First-principles data

According to r2SCAN meta-GGA, tetragonal As1 O5 Ta1 (No. 129) (remark: doubtful) has a hole conductivity effective mass (directional harmonic mean) of 2.545 m0.
According to DFT (PBEsol), rhombohedral C1 Pd2 V2 (No. 166) has a bulk resistivity at room temperature of 21.4 μΩ·cm.
At the r2SCAN meta-GGA level, orthorhombic Au1 Cu1 (No. 59) shows a transverse elastic wave velocity in the polycrystal of 1.397 km/s and a θ_D from the mean sound velocity of 192.5 K.
At the DFT (PBEsol) level, MgInGaTe2S2 (P1) shows a lowest Γ-point phonon frequency excluding acoustic modes (imaginary reported as negative) of 63.79 cm-1, an average electronic part of the relative permittivity of 7.634 and a n_∞ (orientational average) of 2.763.
According to HSE12s+SOC, trigonal Co1 Cu1 Ga2 Ni1 (No. 156) (remark: doubtful: the cell isn't fully relaxed) has an atomic volume of 14.0 Å3/atom.
At the r2SCAN meta-GGA level, monoclinic Cu1 Nb6 Ni2 Pt3 (No. 12) shows an atomic volume of 15.3 Å3/atom.
At the TPSS level, rhombohedral Fe1 O6 Rb2 Ru1 (No. 160) shows a net magnetic moment μ of 0.16 μ_B/atom.
At the DFT (PBEsol) level, monoclinic Ag1 Br8 Cu1 Ga2 (No. 5) (under 4.5 GPa) (remark: without LO-TO splitting) shows a highest Γ-point phonon frequency of 284 cm-1.
According to HSE06 hybrid DFT, RbYSTe (R3m) (remark: without LO-TO splitting) has a highest Γ-point phonon frequency of 238 cm-1.
At the OFR2 level, orthorhombic Ca1 Cs2 S1 Te1 (No. 46) shows a hole conductivity effective mass (directional harmonic mean) of 1.108 m0.
According to PET-OMat-S (machine-learned potential), triclinic Ag1 Cd1 Ga1 S1 Se2 (No. 1) has an atomic volume of 25.9 Å3/atom.
According to r2SCAN meta-GGA, Eu4SeTe3 (R-3m) has a net magnetic moment μ of 3.50 μ_B/atom.
According to optPBE-vdW, tetragonal Cu2 Ge1 Mg1 Te4 (No. 121) has a formation energy per atom of -0.28 eV per atom.
At the HSE06 hybrid DFT level, antiperovskite Sc3AlC (No. 221) (remark: doubtful: the average over energy may be far from the value at the Fermi level itself, and can even change the other way) shows a density of states within about 0.4 eV of the Fermi energy of 0.140 states/eV per atom.
According to r2SCAN meta-GGA, rhombohedral Ge1 Sb1 Si6 (No. 146) has a density of states within about 0.2 eV of the Fermi energy of 0.318 states/eV per atom.
According to revTPSS, Heusler TaRu2Al (Fm-3m) has an atomic volume of 14.4 Å3/atom.
At the HSE06 hybrid DFT level, tetragonal Cu1 Ga2 Sr1 Zn1 (No. 119) (at the lattice parameters of SrAuZnGa2) shows a density of states within about 0.2 eV of the Fermi energy of 0.417 states/eV per atom.
According to DFT (PBEsol), KZnSb (F-43m) has a compression modulus of 35 GPa.
At the DFT-LDA level, In3AlAsSb3 (R3m) shows an atomic volume of 30.8 Å3/atom.
According to HSE06 hybrid DFT, rhombohedral Au2 Pt1 Zn4 (No. 166) has a calculated E_gap of 0.00 eV.
At the WC level, tetragonal Hf2 O8 Si1 Ti1 (No. 119) shows a calculated smallest direct gap of 3.716 eV.
At the PET-OMat-S (machine-learned potential) level, rhombohedral ordered In0.5Al0.5P0.75Sb0.25 (No. 160) (+1% (11-20) biaxial strain) shows an E(ε) − E(0) of 1.832 meV atom⁻¹ and an average in-plane stress (σ_xx + σ_yy)/2 (tensile > 0) of 1.154 GPa.
At the WC level, orthorhombic Cd1 Mg2 Sc6 Zn3 (No. 65) shows a calculated E_gap of 0.00 eV.
At the r2SCAN meta-GGA level, SC16 AlAs (at the lattice parameters of GaAs) shows a mean nearest-neighbor separation of 2.407 Å and a mean bond length between the Al site and its 4 nearest neighbours of 2.486 Å.